Calculated properties

formula  case  functional  remark  jump barrier of a neighbouring Ru atom into the vacant site [eV]
a vacancy of Ru in amorphous Ru50Ti50  mean over sites  r²SCAN  not checked against measurements; a learned potential made the glass; sites were chosen for an easy hop of the host's atom  0.72